{"formula": "MnPtS₄", "sg": "#2", "xc": "rVV10", "modulus of rigidity (Hill average) [GPa]": 26.15, "modulus of elasticity (Hill average) [GPa]": 65.47, "largest normal-mode wavenumber at the simulation cell's Brillouin-zone center [cm-1]": 329.5, "maximum local spin moment [Bohr magnetons]": 2.791, "ν_VRH": 0.252}
{"formula": "Ba₂CdSeO₆", "sg": "#225", "xc": "PET-OMAD-S (machine-learned potential)", "modulus of rigidity (Hill average) [GPa]": 63.79, "modulus of elasticity (Hill average) [GPa]": 164.1, "elastic constant C11 [GPa]": 214.3, "elastic constant C12 [GPa]": 84.62, "elastic constant C44 [GPa]": 63.10, "ν_VRH": 0.286}
{"formula": "ordered Mg₀.₂Zn₀.₈Te", "sg": "#119", "xc": "MACE-MPA-0 (machine-learned potential)", "modulus of rigidity (Hill average) [GPa]": 18.20, "modulus of elasticity (Hill average) [GPa]": 47.93, "elastic constant C11 [GPa]": 73.28, "elastic constant C12 [GPa]": 20.55, "elastic constant C13 [GPa]": 36.32, "elastic constant C33 [GPa]": 59.91}
{"formula": "RbK2TlBr4", "sg": "P2/m", "xc": "SevenNet-l3i5 (machine-learned potential)", "modulus of rigidity (Hill average) [GPa]": 5.74, "modulus of elasticity (Hill average) [GPa]": 15.19, "ν_VRH": 0.323, "v_L (polycrystal) [km s⁻¹]": 2.453, "v_t (polycrystal) [km s⁻¹]": 1.256, "elastic-constant Debye temperature T_D [K]": 123.3}